Simulation summary

According to B3LYP-D4/C-PCM, the aqueous cleavage of the Ge-H bond of GeH2(GeH3)-H (a cluster model of germanium) by acid hydrolysis with H3O⁺ (adduct-free direct pathway, 1 M etchant, 3 added explicit waters) (remark: this method missed its lab check; ωB97M-V's barriers for Ge and SiGe are far above those from measured etch rates) has a G(top) − G(bottom) at 25 °C for the two points that set the ωB97M-V barrier of 143.5 kJ/mol. At the B3LYP-D4/C-PCM level, Si-Si bond oxidation by H₂O₂ in water (silicon cluster model SiH(SiH₃)₂-SiH₃) (4 more waters included explicitly, 1 mol dm⁻³ etchant, oxidation proceeds stepwise) (remark: this method missed its lab check) shows a G(top) − G(bottom) at 25 °C for the two points that set the ωB97M-V barrier of 128.7 kJ/mol. According to B3LYP-D4/C-PCM, the oxidation of SiF₃–Ge(SiH₃)₃ (SiGe model cluster) at the Si–Ge bond by CH3COOOH(aq) (3 more waters included explicitly, 1 mol dm⁻³ etchant, oxidation proceeds stepwise) (remark: this method missed its lab check; ωB97M-V's barriers for Ge and SiGe are far above those from measured etch rates) has a G(top) − G(bottom) at 25 °C for the two points that set the ωB97M-V barrier of 52.3 kJ/mol. At the B3LYP-D4/C-PCM level, the oxidative attack of HO₂⁻ on the Si–Si bond of the Si(SiH₃)(OH)₂–SiH₃ cluster model of Si in water (etchant conc. 1 M, multistep oxidation, 0 extra explicit H2O) (remark: this method missed its lab check; with so few waters the barrier may be far off) shows a G(top) − G(bottom) at 25 °C for the two points that set the ωB97M-V barrier of 37.3 kJ/mol. According to B3LYP-D4/C-PCM, the aqueous cleavage of the Ge-Ge bond of Ge(OGeH3)2(GeH3)-GeH3 (a cluster model of germanium under its native oxide) by water (extra explicit H2O: 3, medium: pure water, mechanism: associative) (remark: this method missed its lab check; ωB97M-V's barriers for Ge and SiGe are far above those from measured etch rates) has a G(top) − G(bottom) at 25 °C for the two points that set the ωB97M-V barrier of 143.1 kJ/mol. At the B3LYP-D4/C-PCM level, the aqueous cleavage of the Si-Si bond of SiH(OSiH3)(SiH3)-SiH3 (a cluster model of silicon's native oxide) by acid hydrolysis with H3O⁺ (adduct-free direct pathway, 1 M etchant, 3 added explicit waters) (remark: this method missed its lab check; probably too high, as the hydronium must stay beside the bond) shows a G(top) − G(bottom) at 25 °C for the two points that set the ωB97M-V barrier of 179.3 kJ/mol. According to B3LYP-D4/C-PCM, the aqueous reaction of the HF₂⁻ ion with WO₂(OH)-NHWO₂OH (a model cluster for the oxidised surface of tungsten nitride) that breaks the W–N bond (3 additional explicit waters, etchant concentration 1 mol/L, via initial coordination of the entering group to the metal) (remark: this method missed its lab check; the metal has fewer neighbors than in many solids, so may react far more easily than its film; the metal may hold too few waters; ωB97M-V's barriers on metals are below measured ones; forms with a further bridge, which can be much lower, were left out) has a G(top) − G(bottom) at 25 °C for the two points that set the ωB97M-V barrier of 18.8 kJ/mol. According to B3LYP-D4/C-PCM, the aqueous cleavage of the Si-O bond of Si(OH)3-OSi(NH2)3 (a cluster model of silicon oxynitride) by water (helped by H3PO4) (3 further explicit waters, etchant at 1 mol/L, associative path) (remark: this method missed its lab check) has a G(top) − G(bottom) at 25 °C for the two points that set the ωB97M-V barrier of 95.7 kJ/mol. At the B3LYP-D4/C-PCM level, aqueous silicon–hydrogen bond oxidation in the SiH(SiH₃)₂–H cluster model of Si with H₂O₂ as the oxidizer (1 further explicit water, etchant at 1 mol/L, multistep oxidation) (remark: this method missed its lab check) shows a G(top) − G(bottom) at 25 °C for the two points that set the ωB97M-V barrier of 152.6 kJ/mol. At the B3LYP-D4/C-PCM level, the cleavage of the Si–N bond of the silicon nitride cluster model SiF₃-NHSi(NH₂)₃ by HF in aqueous solution (3 additional explicit H₂O, etchant at 1 mol L⁻¹, associative reaction path) (remark: this method missed its lab check; another path, with a much lower barrier, may be taken instead; ωB97M-V's Si-N barriers are far below those from measured etch rates) shows a G(top) − G(bottom) at 25 °C for the two points that set the ωB97M-V barrier of 48.0 kJ/mol. According to B3LYP-D4/C-PCM, the aqueous cleavage of the Ge-H bond of GeH2(GeH3)-H (a cluster model of germanium) by water (helped by NH3) (3 further explicit waters, etchant at 1 mol/L, direct path with no adduct) (remark: this method missed its lab check; ωB97M-V's barriers for Ge and SiGe are far above those from measured etch rates) has a G(top) − G(bottom) at 25 °C for the two points that set the ωB97M-V barrier of 152.5 kJ/mol. According to B3LYP-D4/C-PCM, the Si-O bond-breaking step in wet etching of Al silicate by aqueous HF (cluster model Si(OH)₃-OAl(OH)₂(H₂O)) (3 additional explicit H₂O, etchant at 1 mol L⁻¹, associative reaction path) (remark: this method missed its lab check; the metal has fewer neighbors than in many solids, so may react far more easily than its film; the metal may hold too few waters; forms with a further bridge, which can be much lower, were left out) has a G(top) − G(bottom) at 25 °C for the two points that set the ωB97M-V barrier of 64.3 kJ/mol. According to B3LYP-D4/C-PCM, HF₂⁻-induced splitting of SiF₃-Ge(SiH₃)₃ (SiGe model cluster) at its Si–Ge bond under aqueous conditions (3 additional explicit H₂O, etchant at 1 mol L⁻¹, associative reaction path) (remark: this method missed its lab check; the vibrations don't confirm a saddle; ωB97M-V's barriers for Ge and SiGe are far above those from measured etch rates) has a G(top) − G(bottom) at 25 °C for the two points that set the ωB97M-V barrier of 31.3 kJ/mol. According to B3LYP-D4/C-PCM, the aqueous-phase water attack that cleaves the Si-O bond of a low-k carbon-doped oxide model (the Si(CH₃)₂(OH)-OH cluster) (extra explicit H2O: 3, medium: pure water, mechanism: associative) (remark: this method missed its lab check) has a G(top) − G(bottom) at 25 °C for the two points that set the ωB97M-V barrier of 142.3 kJ/mol. According to B3LYP-D4/C-PCM, HF-mediated Si–Ge bond scission in the SiGe model cluster SiH(GeH₃)F-GeH₃ in water (3 additional explicit H₂O, etchant at 1 mol L⁻¹, associative reaction path) (remark: this method missed its lab check; ωB97M-V's barriers for Ge and SiGe are far above those from measured etch rates) has a G(top) − G(bottom) at 25 °C for the two points that set the ωB97M-V barrier of 93.4 kJ/mol. At the B3LYP-D4/C-PCM level, the rupture of the Sn–O linkage of SnF₃–OSi(OH)₃ (a molecular model of tin silicate) on reaction with HF in water (3 additional explicit waters, etchant concentration 1 mol/L, via initial coordination of the entering group to the metal) (remark: this method missed its lab check; the metal has fewer neighbors than in many solids, so may react far more easily than its film; the metal may hold too few waters; ωB97M-V's barriers on metals are below measured ones; forms with a further bridge, which can be much lower, were left out) shows a G(top) − G(bottom) at 25 °C for the two points that set the ωB97M-V barrier of 61.2 kJ/mol. At the B3LYP-D4/C-PCM level, HF-mediated Sc–N bond scission in the ScN model cluster Sc(OH)F(H₂O)-NHSc(OH)₂(H₂O) in water (3 additional explicit waters, etchant concentration 1 mol/L, via initial coordination of the entering group to the metal) (remark: this method missed its lab check; the metal has fewer neighbors than in many solids, so may react far more easily than its film; the metal may hold too few waters; ωB97M-V's barriers on metals are below measured ones; forms with a further bridge, which can be much lower, were left out) shows a G(top) − G(bottom) at 25 °C for the two points that set the ωB97M-V barrier of 46.0 kJ/mol. At the B3LYP-D4/C-PCM level, the aqueous cleavage of the Si-Si bond of Si(OH)-Si at a corner of a ten-atom cage cut from silicon and capped with H, as on a (111) face (a cluster model of silicon) by water (helped by H3PO4) (3 additional explicit H₂O, etchant at 1 mol L⁻¹, associative reaction path) (remark: this method missed its lab check) shows a G(top) − G(bottom) at 25 °C for the two points that set the ωB97M-V barrier of 110.4 kJ/mol. According to B3LYP-D4/C-PCM, the aqueous oxidation of the Ge-H bond of GeH(SiH₃)₂-H (a SiGe cluster model) by H₂O₂ with HCl (3 extra explicit H2O, preassociated etchant at 1 mol/L, concerted oxidation) (remark: this method missed its lab check; B3LYP-D4 and ωB97M-V disagree, so the saddle may be misplaced; ωB97M-V's barriers for Ge and SiGe are far above those from measured etch rates) has a G(top) − G(bottom) at 25 °C for the two points that set the ωB97M-V barrier of 98.1 kJ/mol. According to B3LYP-D4/C-PCM, aqueous Ga-N scission with the HF/H₃O⁺ pair as the etchant (GaCl₂(H₂O)-NHGa(OH)₂(H₂O) cluster for GaN) (3 extra explicit H2O, [preassociated etchant] = 1 M, via initial coordination of the entering group to the metal) (remark: this method missed its lab check; the metal has fewer neighbors than in many solids, so may react far more easily than its film; the metal may hold too few waters; ωB97M-V's barriers on metals are below measured ones; forms with a further bridge, which can be much lower, were left out) has a G(top) − G(bottom) at 25 °C for the two points that set the ωB97M-V barrier of 67.8 kJ/mol.